| Compound | Case | Method | Remark | ΔE of ligand uptake [eV] |
|---|---|---|---|---|
| amorphous HfF4 | reaction Hf(acac)2* + F* + Sn(acac)2(g) → Hf(acac)3* + SnF(acac)(g) at a top Hf atom (originally bonded to 6 F), 1.39 nm² cell | HSE06-D3(BJ)//r2SCAN+rVV10 | not checked against measurements; a state may be metastable; crowded by its periodic images; includes a rearrangement of the surface; one site of one small amorphous model | 0.18 |
| fluorinated α-Al₂O₃ (0001) surface with an F coverage of 10.2 nm⁻² | reaction AlI2* + F* + SiI4(g) → AlI3* + SiFI3(g) at a top Al atom (originally bonded to 3 F and 3 O), reconstructed surface, 1.37 nm² cell | r2SCAN+rVV10 | not checked against measurements; a state may be metastable; the starting site has a lower form; the surface has many rebuilt forms, and lower ones may exist | 0.96 |
| fluorinated monoclinic HfO2(-111), with 18.3 F per nm² | reaction HfBr* + F* + HBr(g) → HfBr2* + HF(g) at a top Hf atom (originally bonded to already come out onto the surface, 6.3 Å from its site, and has 6 F), in a rebuilt form of the surface, 1.31 nm² cell | ωB97M-V//r2SCAN+rVV10 | not checked against measurements; the surface has many rebuilt forms, and lower ones may exist; the surface is metastable, as it has a lower form | 0.25 |
| alpha-AlF₃ (01-12) slab with one surplus AlF₃ formula unit on the surface | reaction Al(acac)2* + F* + Hacac(g) → Al(acac)3* + HF(g) at the added Al atom (originally bonded to 5 F), lateral cell area of 1.92 nm² | RPBE//r2SCAN+rVV10 | not checked against measurements; a state may be metastable; crowded by its periodic images | 1.72 |
| chlorinated monoclinic HfO₂(-111) surface at a Cl coverage of 9.2 nm⁻² | reaction Hf(THF)* + THF(g) → Hf(THF)2* at a top Hf atom (originally bonded to 4 O and 3 Cl), lateral cell area of 1.31 nm² | r2SCAN+rVV10 | not checked against measurements; a state may be metastable; crowded by its periodic images; includes the strain of a crowded layer; may include a rearrangement of the surface | -0.78 |
| (-111) face of β-ZrF₄ | reaction Zr* + F* + Ga(NMe2)3(g) → Zr(NMe2)* + GaF(NMe2)2(g) at a top Zr atom (originally bonded to 6 F), lateral cell area of 1.80 nm² | ωB97M-V//r2SCAN+rVV10 | not checked against measurements | 0.12 |